DFT results

With r2SCAN+D3(BJ), we obtain for Ag₂SnCl₆ [No. 148] (-2% biaxial strain in the (0001) plane) an energy relative to the unstrained structure of 4.426 meV atom⁻¹ and a mean in-plane stress (negative in compression) of -1.365 GPa.
With r2SCAN+rVV10, we obtain for iron monosilicide (FeSi) [No. 221] (+1.5% biaxial strain in the (111) plane) an energy relative to the unstrained structure of 5.725 meV atom⁻¹ and a mean in-plane stress (negative in compression) of 6.086 GPa.
Calculations on Li2HgGeS2Se2 [Fmm2] (-2% biaxial strain in the (001) plane) with CHGNet 0.3.0 (machine-learned potential) yield an energy relative to the unstrained structure of 1.616 meV atom⁻¹ and a mean in-plane stress (negative in compression) of -0.527 GPa.
Calculations on Hf₇AlC₂N₂ [No. 25] (+3% biaxial strain in the (001) plane, other dimensions held) with PET-OMAD-S (machine-learned potential) yield an energy relative to the unstrained structure of 36.01 meV atom⁻¹ and a mean in-plane stress (negative in compression) of 11.94 GPa.
Calculations on ordered GaSe₀.₆₂₅S₀.₃₇₅ [No. 156] (+2% biaxial strain in the (0001) plane) with r2SCAN+D3(BJ) yield an energy relative to the unstrained structure of 7.258 meV atom⁻¹ and a mean in-plane stress (negative in compression) of 2.430 GPa.
Calculations on CaSnCl4 [C2/m] (+2.4% biaxial strain in the (100) plane) with r2SCAN+rVV10 yield an energy relative to the unstrained structure of 4.515 meV atom⁻¹ and a mean in-plane stress (negative in compression) of 1.129 GPa.
With LDA, we obtain for Ca₂AsI [No. 156] (+1.12% shear strain between [0001] and [1-100]) an energy relative to the unstrained structure of -0.150 meV atom⁻¹ and a tangential stress of -0.134 GPa.
Calculations on nickel(II) orthosilicate spinel (+3% biaxial strain in the (001) plane) with r²SCAN (remark: doubtful) yield an energy relative to the unstrained structure of 18.84 meV atom⁻¹.
Calculations on TiMoCo₃Pt₃ [No. 115] (-2.25% biaxial strain in the (001) plane) with PET-OMat-S (machine-learned potential) yield an energy relative to the unstrained structure of 13.54 meV atom⁻¹ and a mean in-plane stress (negative in compression) of -7.240 GPa.
With r²SCAN, we obtain for monoclinic zirconium oxide [No. 14] (+4.5% shear strain between [100] and [010]) an energy relative to the unstrained structure of 9.781 meV atom⁻¹ and a tangential stress of 5.853 GPa.
Calculations on La₄Co₂ZnCd₂ [No. 6] (+3% biaxial strain in the (001) plane, other dimensions held) with MACE-MPA-0 (machine-learned potential) yield an energy relative to the unstrained structure of 14.95 meV atom⁻¹ and a mean in-plane stress (negative in compression) of 2.916 GPa.
Calculations on Ag₂InSeS₂ [No. 9] (+1% biaxial strain in the (001) plane) with GGA-PBEsol yield an energy relative to the unstrained structure of 1.122 meV atom⁻¹ and a mean in-plane stress (negative in compression) of 0.830 GPa.
Calculations on Sr3RuO6 [C2/m] (-1% uniaxial strain along [100]) with PET-OMat-S (machine-learned potential) yield an energy relative to the unstrained structure of 0.625 meV atom⁻¹ and an applied uniaxial stress (σ > 0 for tension) of -1.336 GPa.
Calculations on Mn₅Fe [No. 8] (+1.6% biaxial strain in the (100) plane, other dimensions held) with MEAM (force field) yield an energy relative to the unstrained structure of 5.664 meV atom⁻¹ and a mean in-plane stress (negative in compression) of 4.428 GPa.
With GGA-PBEsol, we obtain for epsilon-Au₃In (+1.5% biaxial strain in the (001) plane) (remark: doubtful) an energy relative to the unstrained structure of 3.425 meV atom⁻¹.
Calculations on Cu₂GaAlSe₄ [No. 39] (+2.4% biaxial strain in the (001) plane) with SG4 yield an energy relative to the unstrained structure of 5.406 meV atom⁻¹ and a mean in-plane stress (negative in compression) of 1.685 GPa.
With r²SCAN, we obtain for CoAl₂SO₈ [No. 65] (+1.6% biaxial strain in the (001) plane) (remark: doubtful: two programs disagree under PBEsol) an energy relative to the unstrained structure of 5.378 meV atom⁻¹.
With Tersoff (force field), we obtain for ordered Ge₀.₁₂₅Si₀.₈₇₅ [No. 8] (-1.6% biaxial strain in the (010) plane) an energy relative to the unstrained structure of 6.582 meV atom⁻¹ and a mean in-plane stress (negative in compression) of -3.297 GPa.
With GGA-PBEsol, we obtain for Mg₂Ir₂Ga₃ [No. 12] (-2.4% biaxial strain in the (001) plane) (remark: doubtful) an energy relative to the unstrained structure of 9.040 meV atom⁻¹.
With GAM, we obtain for Pb₂Cd₂SnS₅ [No. 107] (+1% biaxial strain in the (110) plane) an energy relative to the unstrained structure of 0.836 meV atom⁻¹ and a mean in-plane stress (negative in compression) of 0.709 GPa.
Calculations on CZGS (Cu₂ZnGeS₄) [No. 40] (-3% biaxial strain in the (001) plane, other dimensions held) with PET-MAD-S 1.6 (machine-learned potential) yield an energy relative to the unstrained structure of 18.55 meV atom⁻¹ and a mean in-plane stress (negative in compression) of -5.740 GPa.
With PET-MAD-S 1.6 (machine-learned potential), we obtain for Pt3AgCu4 [Pmm2] (-1% uniaxial strain along [010]) an energy relative to the unstrained structure of 0.324 meV atom⁻¹ and an applied uniaxial stress (σ > 0 for tension) of -0.750 GPa.
With PET-OMAD-S+D3(BJ) (machine-learned potential), we obtain for wolframite-type MgWO4 [P2/c] (-0.75% uniaxial strain along [100]) an energy relative to the unstrained structure of 0.287 meV atom⁻¹ and an applied uniaxial stress (σ > 0 for tension) of -1.135 GPa.
Calculations on CaIrAl₄Si₂ [No. 123] (+3.6% shear strain between [100] and [001]) with PET-OMAD-S (machine-learned potential) yield an energy relative to the unstrained structure of 3.963 meV atom⁻¹ and a tangential stress of 2.064 GPa.